{"compound": "product complex in the Nb(CH3O)4(HCHO) + NH3 abstraction channel of the gas-phase Nb(CH3O)5 + NH2 reaction", "system": "multiplicity = 2", "method": "PW6B95-D3(BJ)//ωB97X-D3(BJ)", "remark": "not checked against measurements", "enthalpy change from the free reactants at 298 K [kJ/mol]": -122.3}
{"compound": "Si3H8* → SiH3SiHSiH3* + H* on the Si-terminated tetragonal MoSi2(112) surface with 2.4 (CH3)3CN/nm² preadsorbed", "system": "surface cell area 1.65 nm²", "method": "rev-vdW-DF2", "remark": "this method missed its lab check on clean surfaces' barriers; the layer rearranges into a higher form than its reference, and a lower one may exist; the barrier may be too low, as DFT didn't follow the whole path", "E_TS − E(separately adsorbed products) [eV]": 1.63}
{"compound": "amorphous Ga-Zn oxide (Ga:Zn = 1:5)", "system": "Zn atom (bonded to 3 O and 1 H; to 4 O without the defect; 1.88 Å from the defect) at an O vacancy holding two H (charge 0; as two H on metals; the missing O was bonded to 1 Ga and 3 Zn; nearest metals Zn at 1.6 Å, Ga at 2.0 Å, Zn at 2.2 Å, Zn at 2.3 Å and Ga at 3.3 Å)", "method": "LAK on r2SCAN geometries", "remark": "such values missed their lab check; a learned potential made the glass", "C_Q (e²qQ/h) of ⁶⁷Zn [MHz]": 27.0}
{"compound": "In-Ga-Zn oxide (amorphous, 5:1:3 metal atomic ratio)", "system": "metal atom (of those within 4 Å) whose 1s level changes most at interstitial H (charge +1)", "method": "LAK ΔSCF on r2SCAN geometries", "remark": "not checked against measurements; a learned potential made the glass; some sites aren't minima in HSE06; some sites include a lasting rearrangement of the glass", "1-standard-deviation spread of the In 3d XPS chemical shift over the 14 sites at which that atom is indium [eV]": 0.24, "1-standard-deviation spread of the Zn 2p XPS chemical shift over the 8 sites at which that atom is zinc [eV]": 0.16}
{"compound": "niobium segregated at the Cu(111)∥Ru(0001) coincidence interface", "system": "replacing one Cu atom 3.2 Å from the interface, one solute per 0.72 nm², 13:12 commensurate surface cells, twist angle 16.1°, in-plane strains of -2.7% and -2.7% in Ru", "method": "r²SCAN", "remark": "not checked against measurements; an idealized interface, with no sites tried inside the Ru", "segregation energy ΔE_seg from a bulk Cu substitutional site (negative if bound) [eV]": -0.33}
{"compound": "NiSi", "space_group": "Pnma", "system": "randomly distributed substitutional Al on Si sites, 3.1 defects per 100 lattice sites, i.e. 6% of the Si sublattice", "method": "GGA-PBEsol", "shortest Al–Al distance [angstrom]": 2.73, "smallest separation between any aluminum atom and its nearest silicon neighbour [angstrom]": 2.63, "smallest separation between any aluminum atom and its nearest nickel neighbour [angstrom]": 2.34, "shortest Si–Si distance [angstrom]": 2.58, "smallest separation between any silicon atom and its nearest nickel neighbour [angstrom]": 2.23, "shortest Ni–Ni distance [angstrom]": 2.57}
{"compound": "HfO4Si", "space_group": "I41/amd", "system": "bismuth-for-hafnium substitution (Bi_Hf), charge +1, atom: Bi with 8 O at 2.14 to 2.28 Å, part of the defect", "method": "r2SCAN ΔSCF", "remark": "such values missed their lab check, which had only other elements; the frozen core may make Bi's shifts too large", "Bi 4f BE shift due to initial-state effects, relative to the Bi-on-Hf defect at q = -1 [eV]": 2.76}
{"compound": "AsGa", "space_group": "F-43m", "system": "Ga vacancy at the Ga core of the sessile vacancy-type Frank partial, b = 1/3⟨111⟩, line direction ⟨110⟩, stacking fault on (111), lowest-energy core structure found, one defect per 16.0 Å of dislocation line", "method": "r²SCAN", "remark": "this method missed its lab check in Si; includes the potential of a charged line, which depends on the cell; may include the metastable core's own relaxation", "binding energy to the dislocation (positive = attractive) for a mid-gap Fermi level, charge state -1 at the core and -2 in the bulk [eV]": 2.69, "defect–dislocation binding energy for q = +1, positive for attraction [eV]": 2.85, "defect–dislocation binding energy for q = -1, positive for attraction [eV]": 2.87}
{"compound": "amorphous In-Zn oxide (In:Zn = 1:2)", "system": "H atom (neighbours Zn at 1.61 Å (which has 3 O), Zn at 1.87 Å (4 O); nearest O at 2.53 and 2.53 Å) at an O vacancy with one H 2.4 Å away (charge -1; as H on metal; the missing O was bonded to 2 In and 2 Zn; the metals nearest to the vacant site are In at 1.8 Å, Zn at 2.2 Å, In at 2.4 Å, Zn at 2.4 Å and Zn at 3.5 Å)", "method": "HSE06 on r2SCAN geometries", "remark": "such values missed their lab check, which had only other elements; a learned potential made the glass; it may ionize in a larger cell; metals trap two of the electrons, and in HSE06 such forms are almost never as stable as charge +1", "electric quadrupole coupling constant C_Q of the ²H nucleus [MHz]": 0.063, "quadrupole asymmetry parameter η": 0.27}
{"compound": "cubic diamond (C)", "system": "oxygen–nitrogen defect pair (O_C–N_C), q = 0, S = 1/2, approximate Cs symmetry", "method": "r2SCAN on HSE06 geometries", "total net spin on carbon atoms [electrons]": 0.90, "total net spin on nitrogen atoms [electrons]": 0.01, "total net spin on oxygen atoms [electrons]": 0.10}
{"compound": "2H-AlN", "system": "silicon–carbon defect pair (Si_Al–C_N), charge +1, spin 1/2, about Cs symmetry, nucleus: N with 4 Al at 1.87 to 1.93 Å, 3.07 Å from the atom with the most spin", "method": "HSE", "¹⁴N principal hyperfine coupling constant (smallest in magnitude) [MHz]": 3.11, "¹⁴N principal hyperfine coupling constant (middle by magnitude) [MHz]": 3.14, "largest-magnitude principal value of the ¹⁴N hyperfine tensor [MHz]": 14.0, "part of the ¹⁴N hyperfine constant a_iso due to core-electron spin polarization [MHz]": -3.47}
{"compound": "(2×1)-reconstructed Si(100) surface with each dimer atom capped by a single H", "system": "etch step (*Si)2(*SiH)SiH + F2(g) → (*Si)(*SiH)SiHF + *SiF (F2 breaking the Si-Si back bond; doped with As; As in place of a subsurface Si, two bonds from the site), 1.18 nm² surface cell", "method": "RPBE//r2SCAN+rVV10", "remark": "not checked against measurements; a state is metallic, and so sensitive to the k-mesh; for very heavy doping, and the dopant's effect is uncertain by about 0.1 eV", "energy change on forming the product from the separated reactants [eV]": -5.91}